Computed values

transition-state theory on optB88-vdW//r²SCAN+rVV10 gives (1-ethyl-1,4-cyclohexadiene)(ethylbenzene)ruthenium adsorbed on fully H-covered 4H-SiC(0001) with one adatom on each top Si site (0.98 nm² cell) (remark: not checked against measurements; crowded by its periodic images; on the hexagonally stacked one of this polytype's two terraces) a Arrhenius activation energy of molecular desorption (250 °C) of 0.91 eV, a log10 of the rate constant of molecular desorption in s⁻¹ (150 °C) of 6.9, a log10 of the rate constant of molecular desorption in s⁻¹ (250 °C) of 9.0, a log10 of the rate constant of molecular desorption in s⁻¹ (350 °C) of 10.4 and a log10 of the rate constant of molecular desorption in s⁻¹ (450 °C) of 11.4.
transition-state theory on HSE06-D3(BJ)//r²SCAN+rVV10 predicts that RuO4 adsorbed on chlorinated monoclinic HfO2(-111), with 2.3 terminal Cl and 6.9 bridging Cl per nm² (1.31 nm² cell) (remark: not checked against measurements; includes the strain of a crowded layer) has a Arrhenius activation energy of molecular desorption (250 °C) of 0.35 eV, a log10 of the rate constant of molecular desorption in s⁻¹ (150 °C) of 10.8, a log10 of the rate constant of molecular desorption in s⁻¹ (250 °C) of 11.6, a log10 of the rate constant of molecular desorption in s⁻¹ (350 °C) of 12.2 and a log10 of the rate constant of molecular desorption in s⁻¹ (450 °C) of 12.5.